Simulation summary

compound  symmetry  theory  result
trigonal Tc$_2$CoO$_8$  P$\bar{3}$m1, no. 164  r²SCAN+U+rVV10  ab-plane hole mass 3.9 m_0; hole effective mass along the c axis 7.6 m_0
monoclinic Ta$_2$MnCa$_2$O$_8$  C2/c, no. 15  r²SCAN+U  hole effective mass perpendicular to the ab plane 4.2 m_0; m$_h$* along a 48 m_0
trigonal WCrLaO$_6$  P$\bar{3}$1c, no. 163  r²SCAN+U  ab-plane hole mass 4.8 m_0; hole effective mass along the c axis 4.9 m_0
monoclinic MoTlF$_6$  C2/m, no. 12  r²SCAN+U  hole effective mass at 5° from the a* axis 2.4 m_0; m$_h$* (5° from c) 3.2 m_0; m*$_h$,b 47 m_0
rhombohedral Si$_2$O$_3$Cl$_2$  R$\bar{3}$, no. 148  r²SCAN+rVV10  ab-plane hole mass 7.0 m_0; hole effective mass along the c axis 7.6 m_0
Ag2CdSiTe3S  Cm  r²SCAN+rVV10  m$_h$* (5° from a) 0.27 m_0; m*$_h$,b 1.0 m_0; hole effective mass at 5° from the c* axis 3.7 m_0
orthorhombic AuZnCsS$_2$  Cmme, no. 67  r²SCAN+rVV10  m$_h$* along a 0.20 m_0; m*$_h$,b 3.5 m_0; hole effective mass along the c axis 3.6 m_0
ZnIn2S4  P63mc  r²SCAN+rVV10  ab-plane hole mass 0.54 m_0
monoclinic PuThNa$_2$N$_4$  P2/m, no. 10  r²SCAN  m*$_h$,b 0.48 m_0; m$_h$* along a 8.3 m_0
monoclinic Cd$_5$MgCl$_{12}$  C2/m, no. 12  r²SCAN+rVV10  hole effective mass at 5° from the c* axis 6.0 m_0; m$_h$* (5° from a) 8.3 m_0; m*$_h$,b 8.6 m_0
orthorhombic LiB$_6$O$_9$F  Pna2$_1$, no. 33  r²SCAN  hole effective mass along the c axis 5.2 m_0; m$_h$* along a 8.0 m_0; m*$_h$,b 14 m_0
orthorhombic CuTl$_3$O$_2$  Pnnm, no. 58  r²SCAN+rVV10  m*$_h$,b 0.26 m_0; m$_h$* along a 0.73 m_0; hole effective mass along the c axis 1.9 m_0
monoclinic ScTm$_2$Na$_3$Te$_6$  C2/m, no. 12  r²SCAN+rVV10  m$_h$* along a 0.33 m_0; m*$_h$,b 0.33 m_0; hole effective mass perpendicular to the ab plane 2.7 m_0
triclinic WScSr$_2$O$_6$  P$\bar{1}$, no. 2  r²SCAN+U  hole effective mass m$_h$* at 14° from the b* axis 3.4 m_0; hole mass m$_h$ at 14 degrees from [10$\bar{1}$] 4.2 m_0
monoclinic BiNaRb$_2$Br$_6$  P2$_1$/c, no. 14  r²SCAN+rVV10  hole effective mass at 10° from the c* axis 5.1 m_0; m$_h$* (10° from a) 9.4 m_0; m*$_h$,b 10 m_0
rhombohedral Li$_7$N$_2$H  R$\bar{3}$m, no. 166  r²SCAN  ab-plane hole mass 1.1 m_0
tetragonal Sc$_2$La$_2$BaO$_7$  P4$_2$/mnm, no. 136  r²SCAN  ab-plane hole mass 6.0 m_0; hole effective mass along the c axis 11 m_0
rhombohedral Np$_3$ScCs$_4$S$_8$  R$\bar{3}$m, no. 166  r²SCAN+rVV10  ab-plane hole mass 0.85 m_0; hole effective mass along the c axis 12 m_0
tetragonal TiNa$_2$Si$_4$O$_{11}$  I4/m, no. 87  r²SCAN  hole effective mass along the c axis 18 m_0
triclinic C$_5$H$_4$O$_2$N$_4$  P$\bar{1}$, no. 2  r²SCAN+rVV10  hole effective mass at 20° from the c* axis 2.6 m_0; hole effective mass m$_h$* at 20° from the b* axis 7.5 m_0; m$_h$* (20° from a) 12 m_0
orthorhombic lithium peroxide  Pnma, no. 62  r²SCAN  m*$_h$,b 1.4 m_0; m$_h$* along a 3.1 m_0; hole effective mass along the c axis 3.6 m_0
monoclinic CeS$_2$Br$_2$  C2/m, no. 12  r²SCAN+rVV10  hole effective mass along [101] 2.1 m_0; hole mass m$_h$ at 2 degrees from [10$\bar{1}$] 17 m_0
monoclinic CoCaLiF$_6$  C2/c, no. 15  r²SCAN+U  m*$_h$,b 8.6 m_0; m$_h$* (5° from a) 8.7 m_0
monoclinic Bi$_2$F$_7$  P2$_1$/m, no. 11  r²SCAN+rVV10  m$_h$* along a 0.88 m_0; m*$_h$,b 1.7 m_0; hole effective mass perpendicular to the ab plane 11 m_0